DFT results

Formula  System  Theory  Remark  Result
GaN(0001) surface precovered with 3/4 ML OH and 1/4 ML H2O atop Ga, with 3.8 HCl per nm² then adsorbed  reaction HCl(g) → HCl(surface, split or whole), 1.05 nm² cell  HSE06//r²SCAN+rVV10  not checked against measurements; a rebuilt layer, which a real surface needn't reach; the polar slab has an unscreened field; the starting surface has a lower form  mean energy change of the reaction on going from zero to this coverage -1.49 eV; interval-averaged reaction energy (coverage from 1.9/nm² to the current coverage) -1.18 eV
the aqueous cleavage of the Al-P bond of AlCl2(H2O)-PH2 (a cluster model of AlP) by HF  3 further explicit waters, etchant at 1 mol/L, a path on which the metal first binds the new group  ωB97M-V/C-PCM//B3LYP-D4  this method missed its lab check; includes the metal's uptake of water; the metal may hold too few waters  complexation free energy at 25 °C (reactant complex minus separated reactants) 0.4 kJ/mol; Gibbs energy of the first transition state relative to the separated reactants, 3 H transfers, 25 °C -3.5 kJ/mol; Gibbs energy of the first intermediate relative to the separated reactants, with the bond whole and no new group other than water on the metal, 25 °C -84.5 kJ/mol; free energy of the second transition state (Al–F bond formation and hydrogen transfer) with respect to the isolated reactants at 25 °C -24.7 kJ/mol; relative free energy of the bond-intact second intermediate bearing a new non-aqua ligand on the metal (25 °C, sum of isolated reactants set to zero) -115.7 kJ/mol; product-complex free energy at 25 °C, referenced to the free reactants -126.7 kJ/mol
bare cubic TaN(100), distorted  surface Ta atom (bonded to 5 N, and to S of the adsorbate; 0.7 Å below the adsorbate-free surface's top heavy atom) beside intact adsorbed H2S, coverage 0.65 per nm²  RPBE ΔSCF on r²SCAN+rVV10 geometries  its lab check passed, but had no case like this; the thin slab distorts; the surface is metastable, as it has a lower form; the slab is probably too thin, so it may be 0.4 eV off; at best metastable, as a reacted form is lower  Ta 4f7/2 core-level shift with respect to the substrate line -0.16 eV
HfO2/SiO2 gate stack on Si(001)  O atom (bonded to 3 Hf at 1.98 to 2.16 Å; 1.6 Å from the defect's centre; 0.9 Å into the amorphous HfO2 from the SiO2/HfO2 interface nearest the channel's upper face) at an O vacancy (charge 0; 1.6 Å into the amorphous HfO2 from the SiO2/HfO2 interface nearest the channel's upper face) in a stack  PBEsol ΔSCF on HSE06 geometries  atoms' shifts narrowly missed their lab check; one small model of the interface; atoms move off their sites; the defect has rebonded away from its first site; a final state kept from drawing electrons into an empty level; without the defect, a final state kept from drawing electrons into an empty level  O 1s BE shift vs. the same atom without the defect -0.60 eV; O 1s chemical shift due to initial-state effects, relative to the same atom in the defect-free system -0.51 eV; final-state contribution to the O 1s core-level shift relative to the same atom without the defect -0.09 eV
the gas-phase protolysis Al(CH3)2(OH) + H2O → Al(CH3)(OH)2 + CH4  -  transition-state theory with Eckart tunneling on r²SCAN-D4//ωB97X-D3(BJ)  the same calculation in ωB97M-V missed its lab check on rates; overstated, as the saddle lies below the reactants  log₁₀ of the second-order rate constant (cm³ molecule⁻¹ s⁻¹) in the infinite-pressure limit at 100 °C -10.5; log₁₀ of the second-order rate constant (cm³ molecule⁻¹ s⁻¹) in the infinite-pressure limit at 200 °C -11.1; log₁₀ of the second-order rate constant (cm³ molecule⁻¹ s⁻¹) in the infinite-pressure limit at 300 °C -11.5; log₁₀ of the second-order rate constant (cm³ molecule⁻¹ s⁻¹) in the infinite-pressure limit at 400 °C -11.7
amorphous InGaZnO4 surface carrying 6.9 × 10¹⁴ OH/cm²  band of the scissor of SiH2 bonded to two O (mixed with the bend of OH bonded to Ga and In; one mode per cell) at the reacting site after the step O-SiH2(NEt2)* + H2O → O-SiH2(OH)* + HNEt2 (earlier: SiH2(NEt2)2 binds at O-H and loses NEt2 as HNEt2), 1.2 nm² cell  r²SCAN+rVV10  one small patch, and a learned potential made the glass; the product may have lower forms  portion of the band attributable to the stated motion 72 %
hydrogen interstitial (H_i) in amorphous In-Si oxide with In:Si = 14:1  152-atom sample no. 3  HSE06 hybrid DFT  a learned potential made the glass; not checked against measurements; the RPA puts such levels lower in energy; the trap may ionise in a larger cell  energy of the conduction band minimum relative to the (+1/-1) transition level, between each charge state's most favourable site -0.91 eV
Pca2_1 Hf0.5Zr0.5O2(111) ferroelectric capacitor with Rh(111) electrodes under short-circuit boundary conditions  6 cation planes thick, ordered alloy, fcc Rh strained to fit the film, abrupt single-domain model, polarization counted from cubic fluorite, with 1/2 N added for each outermost cation at its top interface, polarized toward the top interface  LDA on r²SCAN+rVV10 geometries  not checked against measurements  normal component of the electric field within the film (negative if directed against the polarisation) 1.5 MV/cm